DFT-r2SCAN run on orthorhombic Ra2La2O5 (space group Cmce, No. 64) finished: STH level depth = 1.41 eV, hole self-trapping energy = 0.477 eV
DFT-r2SCAN run on orthorhombic NiVTe2 (space group Pmna, No. 53) finished: magnetic moment per atom = 0.00 μ_B/atom